Simulation summary

Within DFT-r2SCAN, B1 titanium carbide ((001) in-plane biaxial strain of +2.4%, no out-of-plane cell relaxation) is found to have a resistivity from phonons at 300 K (in the basal plane) of 15.76 μΩ cm, a resistivity from phonons at 300 K (along c) of 13.94 μΩ cm, an electron-phonon coupling constant λ of 0.234 and an electrons' mean free path at 300 K of 18.09 nm. Experiment gives unstrained TiC (Fm-3m) a resistivity of 58.8 μΩ cm (298 K). Experiment gives unstrained TiC (NaCl type, Fm-3m) a resistivity of 60 μΩ cm.
Within DFT-PBE, cubic copper (Fm-3m) (pressurized to 6 GPa) is found to have a density of states within about 0.2 eV of the Fermi level of 0.299 states/eV per atom and a mean Fermi velocity of 10.97 10⁵ m/s.